DFT results

When a nearest-neighbor Ca_Ga–Si_Ga pair in monoclinic Ga2O3 (charge +1, spin 1/2, on the Ga site with 4 O at a mean 1.84 Å and the Ga site with 6 O at a mean 2.00 Å, about C1 symmetry, nucleus: O with 2 Ga at 1.91 to 2.06 Å and 1 Ca at 2.32 Å, with the most spin) is calculated with PBEsol on HSE06 geometries, the isotropic hyperfine parameter a for ¹⁷O is -22.8 MHz, the anisotropic ¹⁷O hyperfine coupling constant b (A∥ = a + 2b) is -77.2 MHz, the ¹⁷O quadrupolar coupling constant C_Q is -7.17 MHz and the net unpaired spin inside the atomic Voronoi polyhedron is 0.529 electrons.